Computed values

amorphous In-Zn mixed oxide with a molar In-to-Zn ratio of 2:1, In atom (neighbours O at 2.04, 2.05, 2.15, 2.31 and 2.34 Å; nearest metal In at 3.32 Å; 2.58 Å from the defect) at interstitial H (charge +1; as a hydroxyl; nearest metals In at 2.6 Å, In at 2.7 Å, In at 2.8 Å, In at 2.9 Å and In at 3.0 Å) by HSE06 ΔSCF on r²SCAN geometries (remark: not checked against measurements; a learned potential made the glass; without the cell's charged background, about 0.2 eV higher per unit of positive charge) -> In 3d core-level shift (CLS) from the mean In binding energy in the pristine film 0.50 eV
zincite (OZn), Cr substituting for Zn (Cr_Zn), charge +1, spin 3/2, about Cs symmetry, nucleus: O with 1 Cr at 1.89 Å and 3 Zn at 2.04 Å, 1.89 Å from the atom with the most spin by hybrid DFT (HSE06) -> ¹⁷O hyperfine coupling (Axx + Ayy + Azz)/3 2.22 MHz, anisotropic ¹⁷O hyperfine coupling constant b (A∥ = a + 2b) 2.99 MHz, nuclear quadrupole coupling constant of ¹⁷O -1.56 MHz, asymmetry parameter η 0.20, atomic spin population (Voronoi partitioning) 0.031 electrons, s-orbital spin population in the atom's PAW sphere -0.001 electrons
amorphous 1:1:2 indium-gallium-zinc oxide, O atom (bonded to 2 In and 2 Zn; 3.96 Å from the defect) at an O vacancy (charge +2; the missing O was bonded to 1 Ga and 2 Zn; nearest metals Zn at 2.4 Å, Zn at 2.5 Å, Ga at 3.0 Å, Zn at 3.1 Å and Ga at 3.3 Å) by HSE06 on r²SCAN geometries (remark: such values missed their lab check; a learned potential made the glass) -> electric quadrupole coupling constant C_Q of the O-17 nucleus -3.40 MHz
scission of surface-bound Al(CH3)F into surface-bound AlF and CH3 on Pt(111) by harmonic transition-state theory on RPBE//rev-vdW-DF2 -> log10 of the reverse rate constant in s⁻¹ at 300 °C, per site at unit coverages 8.6
cubic O3Y2 [Ia-3], Ge substituting for Y (Ge_Y), charge 0, spin 1/2, on the Y site with 6 O at a mean 2.28 Å, about C3 symmetry, nucleus: O with 1 Ge at 1.89 Å and 3 Y at 2.35 to 2.46 Å, 1.89 Å from the atom with the most spin, mean of 3 alike by PBEsol on HSE06 geometries (remark: this charge is never the stable one) -> ¹⁷O hyperfine coupling (Axx + Ayy + Azz)/3 -49.0 MHz, anisotropic ¹⁷O hyperfine coupling constant b (A∥ = a + 2b) -12.6 MHz, nuclear quadrupole coupling constant of ¹⁷O -4.64 MHz, atomic spin population (Voronoi partitioning) 0.086 electrons
clean AlN(10-10), C atom (bonded to 3 H and C; one of 4 alike) of intact adsorbed Hf(NEtMe)4, coverage 0.59 × 10¹⁴ cm⁻² by r²SCAN on r²SCAN+rVV10 geometries (remark: partly dissociated, with a bond stretched by over 18%; at best metastable, as a reacted form is lower) -> Bader effective charge of carbon in the ground state 0.01 e, Bader charge on core-ionised C, counting the hole's positive charge -1.12 e, ΔN_Bader of the adsorbate (core-hole state minus ground state, overestimates charge transfer) 0.13, range (max − min) of C 1s shifts over like atoms in the initial-state approximation 0.37 eV
the product complex of the gas-phase protolysis WH2Cp2 + CH3SH → WH2(CH3S)Cp + CpH, singlet by ωB97X-D3(BJ) -> ΔS(298 K, 1 bar) relative to separated reactants -172.5 J/(mol K), Hirshfeld charge of the first reactant fragment 0.20 e
the aqueous cleavage of the Si-O bond of SiF3-OAl(OH)2(H2O) (a cluster model of a silicate of Al) by HF2⁻, 3 further explicit waters, etchant at 1 mol/L, associative path by ωB97M-V/SMD//B3LYP-D4 (remark: this method missed its lab check; another path, with a much lower barrier, may be taken instead; the metal has fewer neighbors than in many solids, so may react far more easily than its film; the metal may hold too few waters; forms with a further bridge, which can be much lower, were left out) -> gas-phase electronic energy component of the Gibbs free energy of activation at 25 °C -11.9 kJ mol⁻¹, implicit solvation term in ΔG‡ (25 °C) 65.5 kJ mol⁻¹, ZPE part of the Gibbs barrier (25 °C) -5.0 kJ mol⁻¹, finite-temperature enthalpy correction to the Gibbs free energy barrier (without ZPVE) at 25 °C 1.9 kJ mol⁻¹, −TΔ‡S (25 °C) -5.6 kJ mol⁻¹